Computed values

[PBE0] rock-salt EuTe in Fm-3m: formation energy = -1.96 eV per atom [measured: formation enthalpy -389.9 kJ/mol]